DFT results

Q: What does r2SCAN meta-GGA give for Am₂O₂(CO₃) (Cmcm, #63)?
A: The formation energy is -2.7 eV per atom.